Calculated properties

Formula & Case & Theory & Remark & Result \\
\hline
gas-phase reaction Si(OCH3)3(CH2CH2CH3) + SiH(OSiH3)3 → SiH(OCH3)2(CH2CH2CH3) + Si(OCH3)(OSiH3)3 & second reactant: a molecular model of a hydride; surface modeled: silica & PW6B95-D3(BJ)//ωB97X-D3(BJ) & not checked against measurements & activation enthalpy at 298 K (from separated reactants, singlet path) 69.4 kJ/mol \\
amorphous In-Ga-Zn oxide (In:Ga:Zn = 1:4:1) & Ga atom (neighbours O at 1.78, 1.85 and 1.85 Å; nearest metal In at 3.01 Å; 1.67 Å from the defect) at an O vacancy (charge +1; the missing O was bonded to 1 In, 1 Ga and 1 Zn; nearest metals Ga at 1.7 Å, In at 2.0 Å, Zn at 2.5 Å, Ga at 3.2 Å and Ga at 3.5 Å) & r2SCAN & a learned potential made the glass; this form is never the stable one in HSE06 & net s spin on the atom (in its PAW sphere) 0.040 electrons; net p spin on the atom (in its PAW sphere) 0.069 electrons; net d spin on the atom (in its PAW sphere) 0.017 electrons \\
pseudomorphic Pd on bare Ta-terminated theta-TaN(0001) & - & r2SCAN+rVV10 & this method missed its lab check on wetting; the slab's magnetism may be an artefact; this method wrongly makes the bulk metal magnetic & energy per atom to add monolayer 1 from the unstrained bulk metal (negative if it wets) -1.24 eV; energy per atom to add monolayer 2 from the unstrained bulk metal 0.12 eV; energy per atom to add monolayer 3 from the unstrained bulk metal 0.22 eV; change in surface energy from the first monolayer, against the bulk metal -2.68 J/m² \\
amorphous InGaZnO$_{4}$ cooled from the melt at 270 K/ps & O atom (bonded to 2 In and 1 Ga; 2.56 Å from the defect) at an O vacancy holding two H (charge 0; as two H on metals; the missing O was bonded to 2 In and 2 Ga; nearest metals Ga at 1.8 Å, In at 2.1 Å, Ga at 2.4 Å, In at 2.5 Å and In at 3.6 Å) & r2SCAN & such values missed their lab check; a learned potential made the glass & quadrupole coupling C_Q of ¹⁷O 5.22 MHz; field-gradient asymmetry η 0.24 \\
amorphous HfO2 with 6.7 OH per nm² & C atom (in C5H9O2; bonded to 3 H and C; one of 3 alike) of reacted tBuCOOH (split into C5H9O2 (on Hf) and H (on O)), coverage 0.84 per nm² & r2SCAN on r2SCAN+rVV10 geometries & one small patch, and a learned potential made the glass; other products may be lower & Bader charge of C (ground state) 0.00 e; Bader charge of C (with the core hole, counting its charge) -1.06 e; adsorbate's gain of Bader electrons with the core hole (which overstates the charge transfer) 0.08 \\
alpha-quartz silica & Fe interstitial, total magnetic moment 4 μB for q = 0 and 3 μB for q = -1 & HSE06 & the carrier changes its orbital on the way; one vibration describes it poorly; such barriers missed their lab check, and real ones can be far lower & Marcus capture barrier (electron capture at charge 0) 0.00 eV \\
gaseous AlH2(vinyl) & name: dihydrido(vinyl)aluminium & binary-encounter-Bethe (BEB) theory on Hartree-Fock orbitals with an ωB97M-V threshold & not checked against measurements & total electron-impact ionization cross section at 100 eV 8.19 Å²; total electron-impact ionization cross section at 200 eV 6.21 Å²; total electron-impact ionization cross section at 500 eV 3.52 Å²; total electron-impact ionization cross section at 1000 eV 2.10 Å² \\
gas-phase dissociation B(allyl)Me2⁺ → BMe2 + allyl⁺ & - & ωB97M-V//ωB97X-D3(BJ) & not checked against measurements & dissociation energy at 0 K 3.19 eV \\
decomposition of surface-bound CH$_{2}$CH$_{2}$I to surface-bound C$_{2}$H$_{4}$ and iodine adatom on Ni(111) & - & r2SCAN+rVV10//rev-vdW-DF2 & not checked against measurements & reaction energy (each species adsorbed separately) -2.45 eV \\
non-crystalline Si$_{3}$N$_{4}$ & one Kr atom & rev-vdW-DF2 on r2SCAN+rVV10 geometries & not checked against measurements; a learned potential made the glass; in some cells a lower path may be missing & barrier to permeation (highest point of the easiest path through the glass, relative to the free gas, median over 5 cells) 8.66 eV; barrier to diffusion (highest point of the easiest path through the glass, relative to the lowest site, median over 5 cells) 6.83 eV \\
second transition state in the aqueous cleavage of the Si-O bond of Si(OSiH3)(OH)2-OSiH3 (a cluster model of SiO2) by two HF & 3 further explicit waters, etchant at 1 mol/L, its parts already together, associative path; at this point: H transfer & B3LYP-D4/C-PCM & - & Si-O distance (bond to the leaving group) 1.833 Å; magnitude of the imaginary frequency 348 cm-1 \\
reaction 2 TiAl(s) + H2(g) → TiAl2(s) + TiH2(s) & - & rev-vdW-DF2 & not checked against measurements & electronic reaction energy -1.23 eV; reaction free energy with each gas at 1 bar (200 °C) -0.45 eV; reaction free energy with each gas at 1 bar (300 °C) -0.31 eV; reaction free energy with each gas at 1 bar (400 °C) -0.16 eV \\